Calculated properties

Task: estimate the LAK on r2SCAN geometries result for an O atom (bonded to 2 In, 1 Ga and 1 Zn; 3.10 Å from the defect) at an O vacancy (charge 0; the missing O was bonded to 2 In and 1 Ga; nearest metals Ga at 1.2 Å, In at 1.8 Å, In at 2.6 Å, Ga at 3.3 Å and Zn at 3.6 Å) in amorphous InGaZnO4 of low density (5.53 g/cm³) (remark: such values missed their lab check; a learned potential made the glass).
Answer: ¹⁷O quadrupolar coupling constant C_Q -2.94 MHz